Relaxed structures from a DFT study of these cases:
- tetrakis(ethylmethylamido)hafnium adsorbed on α-cristobalite SiO2(101) with 4.9 NH2 per nm²
- the reaction N-H* + Hf(NEtMe)4 → N-Hf(NEtMe)3* + HNEtMe (Hf(NEtMe)4 = tetrakis(ethylmethylamido)hafnium) on α-cristobalite SiO2(101) with 4.9 NH2 per nm²

They can include metastable forms and reference structures, such as a clean host or a free molecule. Learned potentials proposed many of the starting structures, and made any amorphous part.

A slab (C12H56HfN12O56Si32), relaxed in r2SCAN+rVV10 with the first 40 atoms held:
169
Lattice="12.8567 0 0 -2.0524 12.6918 0 0 0 32.5" pbc="T T F"
H 7.08 2.814 6
H 3.353 5.987 6
H -0.375 9.16 6
H 8.755 12.333 6
H 1.73 0.184 6.474
H 10.859 3.357 6.474
H 7.132 6.53 6.474
H 3.405 9.703 6.474
O 5.86 1.102 7.332
O 2.133 4.275 7.332
O 11.262 7.448 7.332
O 7.535 10.621 7.332
Si 6.589 2.542 7.355
Si 2.862 5.715 7.355
Si -0.866 8.888 7.355
Si 8.264 12.061 7.355
Si 2.254 0.294 7.843
O 9.266 0.518 7.774
Si 11.383 3.467 7.843
O 5.539 3.691 7.774
Si 7.656 6.64 7.843
O 1.812 6.864 7.774
Si 3.929 9.813 7.843
O 10.942 10.037 7.774
O 0 2.816 7.898
O 9.129 5.989 7.898
O 5.402 9.162 7.898
O 1.675 12.335 7.898
Si 5.232 0.017 8.345
O 2.383 1.84 8.29
Si 1.505 3.19 8.345
O 11.512 5.013 8.29
Si 10.634 6.363 8.345
O 7.785 8.186 8.29
Si 6.907 9.536 8.345
O 4.058 11.358 8.29
O 7.806 2.577 8.414
O 4.078 5.75 8.414
O 0.351 8.923 8.414
O 9.48 12.096 8.414
Si 9.105 1.722 8.846
Si 5.376 4.892 8.85
Si 1.647 8.065 8.849
O 10.409 2.674 8.866
O 6.679 5.848 8.865
O 2.954 9.017 8.866
Si 10.779 11.238 8.853
O -0.774 12.192 8.865
O 5.282 0.648 9.826
O 1.541 3.811 9.833
O 10.672 7.004 9.822
O 6.919 10.163 9.836
O 8.906 1.152 10.343
O 5.178 4.311 10.343
O 1.422 7.495 10.342
O 10.582 10.669 10.352
Si 4.657 0.414 11.29
O 0.161 2.158 11.34
Si 0.942 3.574 11.31
O 9.294 5.333 11.299
Si 10.072 6.753 11.294
O 5.55 8.499 11.337
Si 6.335 9.913 11.316
O 1.847 11.676 11.305
O 3.634 1.612 11.622
O -0.078 4.777 11.652
O 9.044 7.946 11.651
O 5.308 11.099 11.713
Si 9.482 1.327 11.842
Si 5.753 4.463 11.847
Si 2.007 7.647 11.841
O 3.479 6.989 11.917
Si -1.704 10.829 11.859
O 10.942 0.661 11.975
O 7.228 3.825 11.967
O -0.227 10.189 11.975
O 9.596 2.874 12.296
O 5.867 6.02 12.284
O 2.143 9.198 12.288
O -1.603 12.378 12.31
O 5.846 0.45 12.392
Si 12.461 1.067 12.401
O 2.134 3.59 12.403
Si 8.744 4.252 12.374
O 11.267 6.77 12.38
Si 4.99 7.376 12.359
O 7.535 9.934 12.398
Si 1.299 10.584 12.371
O 8.465 0.543 12.833
Si 3.445 2.723 12.799
Si -0.283 5.907 12.803
Si 8.853 9.075 12.803
Si 5.104 12.292 12.795
O 4.756 3.679 12.853
O 1.025 6.868 12.864
O 10.161 10.031 12.862
N 8.954 4.938 13.919
N 1.556 11.247 13.918
N -0.203 1.718 13.963
H 8.771 5.931 14.034
N 5.146 7.98 13.957
H -0.391 2.709 14.094
H 1.344 12.232 14.056
H 4.572 8.784 14.177
N 3.227 1.971 14.305
N -0.529 5.184 14.324
N 8.606 8.35 14.326
N 4.83 11.68 14.395
H 3.873 11.32 14.464
H 11.36 5.09 14.61
H 7.645 8.314 14.644
H 5.477 10.93 14.633
H 12.299 1.191 14.748
H 2.281 1.899 14.656
H 8.608 4.427 14.719
H 5.031 7.298 14.695
H 1.287 10.718 14.735
H 7.628 1.587 14.819
H 6.316 2.765 14.838
H 9.37 0.008 14.971
H 3.91 2.074 15.039
H 0.069 5.435 15.095
H 9.233 8.576 15.082
H 8.259 11.219 15.161
C 7.068 2.261 15.467
C 7.79 12.052 15.711
H 7.776 3.029 15.811
H 3.364 8.792 16.184
H 8.604 12.633 16.172
H 1.653 12.664 16.367
N 6.48 1.545 16.58
H 4.995 9.329 16.641
H 1.495 10.136 16.666
N 6.821 11.582 16.679
H 4.718 2.68 16.885
C 3.938 9.377 16.924
N 3.475 10.748 16.994
Hf 4.891 12.262 16.972
H 6.481 4.394 17.068
H 7.798 9.761 17.057
C 1.501 12.188 17.339
C 5.65 2.4 17.414
C 2.076 10.784 17.351
C 7.385 10.622 17.615
H 0.431 12.172 17.554
C 6.313 3.694 17.889
H 3.831 8.849 17.887
H 9.343 11.511 17.974
H 4.038 0.115 18.095
H 6.577 10.223 18.239
H 5.344 1.823 18.29
H 7.274 3.488 18.365
H 1.921 10.337 18.35
C 8.468 11.18 18.535
H 5.671 4.191 18.618
H 8.312 1.358 18.863
N 4.925 12.435 19.02
H 8.08 12.03 19.097
H 8.8 10.418 19.245
H 3.986 10.647 19.493
C 7.744 0.817 19.624
C 4.405 11.513 20.012
H 7.118 1.556 20.144
H 2.485 12.464 20.346
H 8.465 0.43 20.362
H 5.232 11.136 20.64
C 3.335 12.103 20.93
H 5.773 0.247 21.515
H 2.971 11.349 21.632

A slab (C12H56HfN12O56Si32), relaxed in r2SCAN+rVV10 with the first 40 atoms held:
169
Lattice="12.8567 0 0 -2.0524 12.6918 0 0 0 32.5" pbc="T T F"
H 7.08 2.814 6
H 3.353 5.987 6
H -0.375 9.16 6
H 8.755 12.333 6
H 1.73 0.184 6.474
H 10.859 3.357 6.474
H 7.132 6.53 6.474
H 3.405 9.703 6.474
O 5.86 1.102 7.332
O 2.133 4.275 7.332
O 11.262 7.448 7.332
O 7.535 10.621 7.332
Si 6.589 2.542 7.355
Si 2.862 5.715 7.355
Si -0.866 8.888 7.355
Si 8.264 12.061 7.355
Si 2.254 0.294 7.843
O 9.266 0.518 7.774
Si 11.383 3.467 7.843
O 5.539 3.691 7.774
Si 7.656 6.64 7.843
O 1.812 6.864 7.774
Si 3.929 9.813 7.843
O 10.942 10.037 7.774
O 0 2.816 7.898
O 9.129 5.989 7.898
O 5.402 9.162 7.898
O 1.675 12.335 7.898
Si 5.232 0.017 8.345
O 2.383 1.84 8.29
Si 1.505 3.19 8.345
O 11.512 5.013 8.29
Si 10.634 6.363 8.345
O 7.785 8.186 8.29
Si 6.907 9.536 8.345
O 4.058 11.358 8.29
O 7.806 2.577 8.414
O 4.078 5.75 8.414
O 0.351 8.923 8.414
O 9.48 12.096 8.414
Si 9.106 1.723 8.848
Si 1.646 8.065 8.85
O 10.41 2.674 8.865
Si 5.374 4.892 8.851
O 6.68 5.846 8.866
O 2.954 9.016 8.867
Si 10.78 11.238 8.853
O -0.773 12.193 8.865
O 5.275 0.639 9.834
O 1.534 3.823 9.825
O 10.69 7.004 9.819
O 6.929 10.147 9.84
O 8.908 1.166 10.349
O 5.16 4.321 10.347
O 1.412 7.499 10.344
O 10.59 10.669 10.353
Si 4.671 0.395 11.307
O 0.197 2.148 11.346
Si 0.95 3.578 11.304
O 9.305 5.326 11.281
Si 10.078 6.746 11.283
O 5.537 8.492 11.344
Si 6.336 9.898 11.317
O 1.862 11.658 11.326
O 9.049 7.941 11.622
O 3.639 1.583 11.66
O -0.087 4.763 11.656
O 5.328 11.103 11.693
Si 9.485 1.342 11.849
Si 5.748 4.468 11.847
Si 1.997 7.636 11.844
O 7.225 3.831 11.926
O 3.468 6.978 11.907
Si -1.704 10.822 11.864
O 10.951 0.686 11.97
O -0.225 10.188 11.992
O 9.587 2.887 12.317
O 5.858 6.021 12.3
O 2.135 9.182 12.311
O -1.61 12.369 12.324
O 5.864 0.422 12.406
Si 12.471 1.068 12.405
O 2.165 3.619 12.368
Si 8.73 4.265 12.363
O 11.262 6.764 12.382
Si 4.972 7.372 12.369
O 7.529 9.908 12.409
Si 1.301 10.574 12.393
O 8.483 0.545 12.838
Si 3.451 2.73 12.8
Si -0.292 5.894 12.807
Si 8.852 9.051 12.79
Si 5.138 12.276 12.797
O 4.772 3.67 12.864
O 1.018 6.85 12.867
O 10.158 10.01 12.851
N 8.892 4.985 13.898
N 1.556 11.229 13.947
N -0.19 1.721 13.968
H 8.696 5.982 13.978
N 5.088 7.978 13.969
H -0.384 2.712 14.094
H 1.386 12.221 14.095
H 4.438 8.717 14.206
N 3.197 2.002 14.32
N -0.551 5.168 14.324
N 8.601 8.293 14.296
H 7.399 2.43 14.377
N 4.917 11.618 14.387
H 3.95 11.302 14.501
H 2.219 1.855 14.555
H 11.335 5.065 14.602
H 5.543 10.829 14.558
H 12.288 1.2 14.747
H 8.526 4.498 14.703
H 5.063 7.28 14.702
H 7.681 8.412 14.702
H 6.048 1.397 14.801
H 1.235 10.707 14.75
H 8.51 11.13 14.803
H 7.561 12.621 14.893
H 9.317 8.375 15.001
H 3.701 2.373 15.111
H 0.037 5.41 15.104
C 6.754 2.121 15.214
H 9.696 2.742 15.293
H 6.167 3.007 15.513
C 8.051 11.852 15.493
H 8.884 12.337 16.037
H 2.777 9.553 16.147
N 7.483 1.572 16.336
C 9.723 2.689 16.385
N 7.117 11.214 16.409
H 4.526 1.064 16.636
H 4.492 9.475 16.584
H 8.542 9.706 16.633
H 10.315 1.812 16.651
H 10.245 3.576 16.758
H 1.482 11.478 16.828
H 7.812 3.557 16.918
C 3.519 9.857 16.909
Hf 5.371 12.277 16.876
C 8.315 2.577 16.98
N 3.56 11.291 17.086
H 6.418 8.641 17.291
C 7.835 10.276 17.255
C 2.281 11.801 17.519
C 4.32 0.624 17.614
H 3.258 9.323 17.838
H 3.348 0.984 17.956
H 8.399 2.353 18.047
C 6.937 9.298 17.993
H 8.466 10.81 17.987
H 5.081 0.985 18.309
H 9.855 0.24 18.425
H 2.007 11.368 18.498
H 6.19 9.826 18.591
H 7.526 8.672 18.667
N 5.806 12.459 18.873
C 9.192 0.155 19.291
H 4.013 11.751 19.632
H 9.22 1.123 19.811
H 7.578 12.101 19.974
C 4.944 12.182 20.008
H 6.251 1.51 20.264
H 5.41 11.412 20.649
C 6.675 0.709 20.873
H 7.564 1.099 21.37
H 5.952 0.447 21.649

A slab (C12H56HfN12O56Si32), relaxed in r2SCAN+rVV10 with the first 40 atoms held:
169
Lattice="12.8567 0 0 -2.0524 12.6918 0 0 0 32.5" pbc="T T F"
H 7.08 2.814 6
H 3.353 5.987 6
H -0.375 9.16 6
H 8.755 12.333 6
H 1.73 0.184 6.474
H 10.859 3.357 6.474
H 7.132 6.53 6.474
H 3.405 9.703 6.474
O 5.86 1.102 7.332
O 2.133 4.275 7.332
O 11.262 7.448 7.332
O 7.535 10.621 7.332
Si 6.589 2.542 7.355
Si 2.862 5.715 7.355
Si -0.866 8.888 7.355
Si 8.264 12.061 7.355
Si 2.254 0.294 7.843
O 9.266 0.518 7.774
Si 11.383 3.467 7.843
O 5.539 3.691 7.774
Si 7.656 6.64 7.843
O 1.812 6.864 7.774
Si 3.929 9.813 7.843
O 10.942 10.037 7.774
O 0 2.816 7.898
O 9.129 5.989 7.898
O 5.402 9.162 7.898
O 1.675 12.335 7.898
Si 5.232 0.017 8.345
O 2.383 1.84 8.29
Si 1.505 3.19 8.345
O 11.512 5.013 8.29
Si 10.634 6.363 8.345
O 7.785 8.186 8.29
Si 6.907 9.536 8.345
O 4.058 11.358 8.29
O 7.806 2.577 8.414
O 4.078 5.75 8.414
O 0.351 8.923 8.414
O 9.48 12.096 8.414
Si 9.105 1.72 8.848
O 10.408 2.675 8.865
Si 5.377 4.892 8.856
O 6.68 5.848 8.864
Si 1.649 8.066 8.851
O 2.954 9.019 8.866
Si 10.778 11.238 8.85
O -0.774 12.192 8.865
O 5.273 0.652 9.822
O 1.533 3.838 9.818
O 10.652 6.989 9.829
O 6.924 10.177 9.824
O 8.914 1.144 10.345
O 10.573 10.669 10.349
O 5.195 4.333 10.364
O 1.444 7.505 10.353
Si 4.646 0.439 11.287
O 0.122 2.203 11.31
Si 0.912 3.617 11.285
Si 10.04 6.788 11.305
O 5.558 8.53 11.344
Si 6.322 9.956 11.3
O 1.811 11.715 11.328
O 9.223 5.391 11.359
O 3.628 1.652 11.592
O -0.103 4.824 11.623
O 9.042 8.015 11.63
O 5.288 11.148 11.65
Si 9.462 1.337 11.853
Si 5.724 4.505 11.886
Si 2.001 7.687 11.861
Si -1.72 10.858 11.853
O 10.931 0.693 12.028
O 3.472 7.042 11.996
O -0.252 10.207 11.992
O 7.195 3.87 12.067
O 9.574 2.895 12.267
O 5.825 6.058 12.329
O 2.115 9.241 12.295
O -1.599 12.418 12.263
O 5.835 0.466 12.382
Si 12.465 1.102 12.379
O 2.105 3.63 12.372
Si 8.731 4.271 12.423
O 11.243 6.806 12.383
Si 4.992 7.446 12.405
O 7.525 10.001 12.379
Si 1.268 10.619 12.39
O 8.447 0.558 12.848
Si 3.406 2.748 12.772
Si -0.302 5.942 12.786
Si 8.833 9.133 12.79
Si 5.091 12.289 12.791
O 4.707 3.713 12.873
O 1 6.905 12.869
O 10.135 10.097 12.875
N -0.114 1.752 13.934
N 1.489 11.282 13.949
N 9.034 4.882 13.983
N 5.206 8.112 13.963
H -0.296 2.743 14.074
H 5.027 9.106 14.085
H 1.293 12.274 14.068
N 3.111 1.943 14.247
H 8.787 5.842 14.202
N -0.539 5.182 14.297
N 8.581 8.391 14.305
N 4.854 11.581 14.324
H 2.121 1.84 14.457
H 11.34 5.085 14.553
H 7.607 8.289 14.569
H 3.882 11.461 14.588
H 12.408 1.228 14.731
H 1.135 10.763 14.74
H 6.135 2.025 14.784
H 10.254 2.118 14.757
H 9 4.292 14.805
H 4.847 7.599 14.755
H 7.833 12.379 14.95
H 8.575 1.776 15.106
H 3.641 2.18 15.069
H 0.014 5.492 15.082
H 9.143 8.69 15.086
H 5.415 11.895 15.1
H 6.927 3.519 15.285
C 9.577 1.749 15.54
H 5.204 3.358 15.513
C 6.147 2.795 15.569
C 9.918 0.295 15.858
H 10.915 0.189 16.293
H 5.933 6.103 16.34
H 11.607 3.332 16.389
H 5.26 0.53 16.466
H 8.197 6.965 16.5
H 7.153 12.579 16.583
N 9.623 2.645 16.691
H 10.159 5.47 16.831
N 6.384 2.237 16.891
C 10.976 2.867 17.163
C 5.37 1.281 17.266
H 4.386 1.781 17.341
C 6.1 5.656 17.333
H 5.438 4.79 17.422
H 11.472 1.937 17.475
N 7.489 5.278 17.525
C 8.339 6.448 17.463
C 9.807 6.116 17.639
H 10.415 7.023 17.633
Hf 7.937 3.278 17.672
H 10.979 3.531 18.031
H 5.78 6.396 18.083
H 8.03 7.168 18.24
H 6.62 0.027 18.498
C 5.686 0.588 18.576
H 9.978 5.606 18.591
H 2.839 12.581 18.845
H 8.982 1.032 19.142
H 5.799 1.315 19.384
N 8.218 2.9 19.65
C 8.817 1.633 20.046
H 10.862 2.33 20.205
H 7.307 4.617 20.417
H 8.107 1.061 20.667
C 10.141 1.761 20.795
C 7.849 3.739 20.772
H 10.563 0.773 20.992
H 8.717 4.098 21.34
H 7.198 3.199 21.478
H 10.014 2.262 21.755

A slab (C12H56HfN12O56Si32), relaxed in r2SCAN+rVV10 with the first 40 atoms held:
169
Lattice="12.8567 0 0 -2.0524 12.6918 0 0 0 32.5" pbc="T T F"
H 7.08 2.814 6
H 3.353 5.987 6
H -0.375 9.16 6
H 8.755 12.333 6
H 1.73 0.184 6.474
H 10.859 3.357 6.474
H 7.132 6.53 6.474
H 3.405 9.703 6.474
O 5.86 1.102 7.332
O 2.133 4.275 7.332
O 11.262 7.448 7.332
O 7.535 10.621 7.332
Si 6.589 2.542 7.355
Si 2.862 5.715 7.355
Si -0.866 8.888 7.355
Si 8.264 12.061 7.355
Si 2.254 0.294 7.843
O 9.266 0.518 7.774
Si 11.383 3.467 7.843
O 5.539 3.691 7.774
Si 7.656 6.64 7.843
O 1.812 6.864 7.774
Si 3.929 9.813 7.843
O 10.942 10.037 7.774
O 0 2.816 7.898
O 9.129 5.989 7.898
O 5.402 9.162 7.898
O 1.675 12.335 7.898
Si 5.232 0.017 8.345
O 2.383 1.84 8.29
Si 1.505 3.19 8.345
O 11.512 5.013 8.29
Si 10.634 6.363 8.345
O 7.785 8.186 8.29
Si 6.907 9.536 8.345
O 4.058 11.358 8.29
O 7.806 2.577 8.414
O 4.078 5.75 8.414
O 0.351 8.923 8.414
O 9.48 12.096 8.414
Si 9.103 1.719 8.855
O 10.409 2.672 8.866
Si 5.376 4.893 8.851
O 6.681 5.846 8.865
Si 1.648 8.065 8.852
O 2.954 9.018 8.865
Si 10.777 11.239 8.852
O -0.773 12.191 8.866
O 5.257 0.655 9.823
O 1.534 3.818 9.829
O 10.68 7.008 9.818
O 6.954 10.164 9.826
O 8.897 1.167 10.361
O 5.172 4.33 10.353
O 1.44 7.502 10.352
O 10.567 10.684 10.356
Si 4.648 0.432 11.295
O 0.145 2.177 11.343
Si 0.926 3.594 11.302
O 9.285 5.343 11.286
Si 10.058 6.765 11.28
O 5.531 8.539 11.326
Si 6.329 9.947 11.292
O 1.813 11.708 11.332
O 3.632 1.638 11.637
O -0.094 4.8 11.637
O 9.028 7.966 11.607
O 5.325 11.169 11.601
Si 9.443 1.335 11.877
Si 5.73 4.512 11.861
Si 1.993 7.678 11.862
Si -1.737 10.851 11.868
O 10.916 0.692 12.013
O 7.203 3.872 11.999
O 3.466 7.034 11.995
O -0.263 10.211 11.993
O 9.551 2.886 12.326
O 5.835 6.067 12.293
O 2.102 9.232 12.299
O -1.639 12.399 12.328
O 5.847 0.453 12.376
Si 12.438 1.097 12.412
O 2.119 3.62 12.393
Si 8.729 4.283 12.381
O 11.243 6.789 12.378
Si 4.987 7.444 12.387
O 7.516 9.95 12.393
Si 1.259 10.613 12.389
Si 3.433 2.76 12.797
Si -0.304 5.925 12.792
Si 8.829 9.076 12.776
Si 5.093 12.262 12.783
O 8.444 0.541 12.88
O 4.736 3.723 12.871
O 0.996 6.892 12.87
O 10.126 10.047 12.867
N 8.965 5.002 13.907
N 5.21 8.104 13.948
N -0.202 1.769 13.967
H 8.814 6.005 13.997
N 1.479 11.268 13.952
H -0.365 2.768 14.073
H 4.998 9.094 14.065
H 1.288 12.259 14.081
N 3.2 2.017 14.315
N -0.556 5.182 14.307
N 8.601 8.289 14.275
N 4.782 11.466 14.254
H 7.628 8.181 14.545
H 3.788 11.386 14.455
H 2.234 1.928 14.612
H 11.326 5.089 14.573
H 6.945 2.823 14.693
H 8.627 4.528 14.73
H 4.854 7.579 14.734
H 1.12 10.746 14.738
H 12.259 1.275 14.755
H 9.065 11.89 14.953
H 9.665 0.193 15.063
H 3.803 2.279 15.08
H 0.017 5.459 15.088
H 9.162 8.583 15.059
H 5.311 11.653 15.099
H 7.147 10.425 15.253
H 7.091 1.206 15.352
C 7.085 2.265 15.622
H 9.213 2.596 15.603
C 8.266 12.214 15.624
C 7.506 10.999 16.12
H 6.22 2.447 16.263
C 8.373 2.674 16.317
H 4.351 0.152 16.425
H 10.755 0.083 16.455
H 8.31 3.742 16.597
H 5.177 9.629 16.57
H 8.197 10.326 16.659
H 3.33 11.45 16.686
N 6.39 11.326 16.985
C 2.759 12.222 17.211
C 5.685 10.125 17.41
H 1.028 10.928 17.388
N 8.68 1.899 17.505
H 10.739 2.408 17.5
H 4.524 2.064 17.832
H 6.365 9.394 17.873
N 5.732 0.332 17.995
C 1.659 11.549 18.028
Hf 7.766 0.179 18.126
C 9.857 2.437 18.161
H 4.912 10.359 18.159
H 9.71 3.489 18.451
H 1.012 12.282 18.513
C 5.108 1.502 18.58
H 2.093 10.914 18.804
H 8.748 12.302 18.868
H 5.867 2.19 18.971
H 8.036 10.696 19.041
H 10.091 1.876 19.067
H 4.43 1.263 19.41
C 8.471 11.531 19.592
H 9.387 11.183 20.072
N 6.275 12.594 20.077
C 7.504 12.064 20.634
H 6.492 0.704 20.745
C 7.43 0.311 21.144
H 10.058 0.155 21.229
H 7.269 11.258 21.349
H 7.879 1.091 21.778
H 5.121 12.158 21.801

A slab (C12H56HfN12O56Si32), relaxed in r2SCAN+rVV10 with the first 40 atoms held:
169
Lattice="12.8567 0 0 -2.0524 12.6918 0 0 0 32.5" pbc="T T F"
H 7.08 2.814 6
H 3.353 5.987 6
H -0.375 9.16 6
H 8.755 12.333 6
H 1.73 0.184 6.474
H 10.859 3.357 6.474
H 7.132 6.53 6.474
H 3.405 9.703 6.474
O 5.86 1.102 7.332
O 2.133 4.275 7.332
O 11.262 7.448 7.332
O 7.535 10.621 7.332
Si 6.589 2.542 7.355
Si 2.862 5.715 7.355
Si -0.866 8.888 7.355
Si 8.264 12.061 7.355
Si 2.254 0.294 7.843
O 9.266 0.518 7.774
Si 11.383 3.467 7.843
O 5.539 3.691 7.774
Si 7.656 6.64 7.843
O 1.812 6.864 7.774
Si 3.929 9.813 7.843
O 10.942 10.037 7.774
O 0 2.816 7.898
O 9.129 5.989 7.898
O 5.402 9.162 7.898
O 1.675 12.335 7.898
Si 5.232 0.017 8.345
O 2.383 1.84 8.29
Si 1.505 3.19 8.345
O 11.512 5.013 8.29
Si 10.634 6.363 8.345
O 7.785 8.186 8.29
Si 6.907 9.536 8.345
O 4.058 11.358 8.29
O 7.806 2.577 8.414
O 4.078 5.75 8.414
O 0.351 8.923 8.414
O 9.48 12.096 8.414
Si 9.104 1.719 8.855
O 10.408 2.673 8.866
Si 5.376 4.893 8.851
O 6.681 5.846 8.866
Si 1.649 8.065 8.852
O 2.954 9.019 8.866
Si 10.777 11.238 8.85
O -0.774 12.191 8.867
O 5.258 0.658 9.822
O 1.543 3.837 9.82
O 10.654 6.995 9.828
O 6.951 10.17 9.822
O 10.565 10.667 10.347
O 8.909 1.162 10.361
O 5.173 4.33 10.352
O 1.45 7.499 10.354
Si 4.661 0.436 11.298
O 0.147 2.183 11.294
Si 0.928 3.602 11.287
Si 10.054 6.772 11.305
O 5.551 8.538 11.335
Si 6.333 9.953 11.29
O 1.833 11.707 11.342
O 9.275 5.353 11.35
O 3.635 1.635 11.639
O -0.096 4.8 11.632
O 5.31 11.164 11.593
O 9.033 7.974 11.653
Si 9.457 1.33 11.875
Si 5.727 4.513 11.859
Si 2.006 7.674 11.864
Si -1.725 10.845 11.851
O 10.938 0.705 12.017
O 7.196 3.862 12.005
O 3.481 7.038 12.002
O -0.252 10.2 11.973
O 9.553 2.88 12.331
O 5.845 6.066 12.295
O 2.111 9.229 12.298
O -1.61 12.4 12.278
O 5.869 0.473 12.369
Si 12.475 1.099 12.374
O 2.118 3.619 12.38
Si 8.716 4.266 12.412
O 11.258 6.796 12.382
Si 5.003 7.447 12.398
O 7.527 9.982 12.379
Si 1.265 10.609 12.385
Si 3.429 2.76 12.794
Si -0.294 5.923 12.791
Si 8.829 9.109 12.8
Si 5.105 12.26 12.775
O 8.463 0.528 12.876
O 4.724 3.735 12.868
O 1.01 6.884 12.87
O 10.138 10.066 12.869
N -0.091 1.761 13.919
N 8.934 4.923 13.973
N 5.233 8.102 13.958
N 1.467 11.255 13.954
H -0.292 2.748 14.063
H 8.757 5.917 14.1
H 5.079 9.101 14.084
H 1.313 12.252 14.084
N 4.813 11.43 14.237
N 3.199 2.013 14.312
N -0.544 5.169 14.303
N 8.574 8.383 14.322
H 3.819 11.232 14.353
H 10.499 0.027 14.507
H 2.223 1.893 14.564
H 6.358 2.866 14.56
H 11.336 5.058 14.558
H 7.597 8.262 14.575
H 12.459 1.23 14.721
H 4.866 7.592 14.749
H 1.081 10.742 14.733
H 8.568 4.406 14.76
H 7.771 1.992 15.146
H 3.744 2.338 15.095
H 0.004 5.479 15.09
H 9.122 8.689 15.11
H 5.158 11.807 15.113
H 7.535 11.431 15.228
H 10.21 2.245 15.271
H 10.023 11.034 15.329
H 6.147 1.353 15.421
C 6.741 2.272 15.391
C 8.227 12.243 15.471
C 9.505 11.652 16.065
C 10.244 1.826 16.289
N 9.627 0.508 16.351
H 2.749 11.725 16.372
H 10.198 12.433 16.39
H 11.297 1.82 16.612
H 7.197 3.996 16.609
H 4.27 9.841 16.577
H 6.725 10.131 16.561
C 6.65 3.038 16.701
H 5.599 3.327 16.881
H 9.272 11.044 16.943
H 9.723 2.531 16.951
C 3.187 12.078 17.318
H 5.098 0.467 17.373
N 4.597 11.735 17.417
C 6.217 9.862 17.49
C 4.761 10.292 17.456
H 6.296 8.78 17.606
Hf 8.097 0.477 17.695
N 7.148 2.29 17.839
H 2.609 11.623 18.136
H 4.236 9.885 18.337
H 6.748 10.328 18.327
H 10.924 0.447 18.888
H 7.545 3.997 19.033
C 6.993 3.044 19.067
H 5.937 3.293 19.257
N 8.965 0.165 19.506
C 10.374 0.323 19.826
H 7.366 2.478 19.921
H 10.32 2.435 20.286
H 8.703 12.091 20.292
H 5.091 12.19 20.304
C 6.116 12.396 20.627
C 10.673 1.507 20.742
H 11.747 1.596 20.918
H 6.522 11.466 21.052
H 8.11 0.438 21.443
H 10.187 1.401 21.712
